Formula, System, Functional, Remark, Result
"gallium zinc oxide (amorphous, 2 Ga per 1 Zn)", "O atom (of a hydroxyl; neighbours Ga at 1.91 Å (which has 5 O), Zn at 1.93 Å (4 O); H at 0.984 Å; 0.98 Å from the defect) at interstitial H (charge +1; as a hydroxyl; nearest metals Ga at 2.4 Å, Ga at 2.5 Å, Zn at 2.5 Å, Ga at 2.6 Å and Ga at 3.4 Å)", r²SCAN, such values missed their lab check; a learned potential made the glass; includes a lasting rearrangement of the glass, quadrupole coupling C_Q of ¹⁷O -5.59 MHz; field-gradient asymmetry η 0.74
"gallium zinc oxide (amorphous, 1 Ga per 5 Zn)", "O atom (bonded to 2 Ga and 2 Zn; 2.59 Å from the defect) at interstitial H (charge -1; as H on metal; nearest metals Zn at 1.6 Å, Ga at 1.7 Å, Ga at 3.1 Å, Zn at 3.2 Å and Zn at 3.4 Å)", HSE06 on r2SCAN geometries, such values missed their lab check; a learned potential made the glass; usually not the lowest form at this charge, quadrupole coupling C_Q of ¹⁷O 2.99 MHz
amorphous In-Ga-Zn oxide (In:Ga:Zn = 2:3:1), "O atom (bonded to 2 In and 1 Ga; 3.13 Å from the defect) at an O vacancy (charge +2; the missing O was bonded to 1 In and 2 Ga; nearest metals Ga at 1.9 Å, Ga at 2.3 Å, In at 2.5 Å, In at 3.0 Å and Ga at 3.2 Å)", LAK on r2SCAN geometries, such values missed their lab check; a learned potential made the glass, quadrupole coupling C_Q of ¹⁷O 4.64 MHz
"indium zinc oxide (amorphous, 1 In per 2 Zn)", "O atom (bonded to 2 In and 2 Zn; 3.35 Å from the defect) at an O vacancy holding one H (charge +1; as H on metal; the missing O was bonded to 2 In and 2 Zn; nearest metals Zn at 1.9 Å, In at 2.0 Å, Zn at 2.3 Å, In at 2.4 Å and Zn at 3.3 Å)", HSE06 on r2SCAN geometries, such values missed their lab check; a learned potential made the glass, quadrupole coupling C_Q of ¹⁷O -1.00 MHz
"indium gallium oxide (amorphous, 3 In per 1 Ga)", "O atom (bonded to 4 In; 3.25 Å from the defect) at two interstitial H from a split H2 (charge 0; as one H on metal and a hydroxyl; the metals nearest to either H are In at 1.9 Å, In at 2.4 Å, Ga at 2.4 Å, In at 2.5 Å and In at 2.9 Å)", LAK on r2SCAN geometries, such values missed their lab check; a learned potential made the glass, quadrupole coupling C_Q of ¹⁷O 2.27 MHz
amorphous oxide with a metal composition of In:Ga:Zn = 5:1:6, "O atom (bonded to 2 In and 2 Zn; to 1 In and 3 Zn without the defect; 2.56 Å from the defect) at an O vacancy holding two H (charge 0; as two H on metals; the missing O was bonded to 1 In and 2 Zn; nearest metals Zn at 1.9 Å, In at 2.1 Å, Zn at 2.1 Å, Zn at 2.8 Å and Zn at 3.0 Å)", HSE06 on r2SCAN geometries, "such values missed their lab check; a learned potential made the glass; includes a lasting rearrangement of the glass; the sign means little, as η is near 1", quadrupole coupling C_Q of ¹⁷O -1.49 MHz
amorphous In-Ga oxide (In:Ga = 2:1), "O atom (bonded to 4 In and 1 Ga; 2.86 Å from the defect) at an O vacancy holding one H (charge +1; as H on metal; the missing O was bonded to 4 In; nearest metals In at 2.0 Å, In at 2.2 Å, In at 2.3 Å, In at 2.6 Å and In at 3.6 Å)", r²SCAN, "such values missed their lab check; a learned potential made the glass; the sign means little, as η is near 1", quadrupole coupling C_Q of ¹⁷O 0.68 MHz; field-gradient asymmetry η 0.96
"indium gallium oxide (amorphous, 1 In per 1 Ga)", "O atom (of a hydroxyl; neighbours In at 2.12 Å (which has 6 O), In at 2.12 Å (5 O), In at 2.64 Å (6 O); H at 0.972 Å; 0.97 Å from the defect) at two interstitial H from a split H2 (charge 0; as one H on metal and a hydroxyl; the metals nearest to either H are In at 1.8 Å, Ga at 2.3 Å, In at 2.7 Å, In at 2.7 Å and In at 2.8 Å)", HSE06 on r2SCAN geometries, such values missed their lab check; a learned potential made the glass, quadrupole coupling C_Q of ¹⁷O -5.67 MHz; field-gradient asymmetry η 0.74